First-principles data

K2MgTe2 (Ibam, orthorhombic), in the unit cell of K2CdTe2 by WC -> calculated lowest direct bandgap 2.299 eV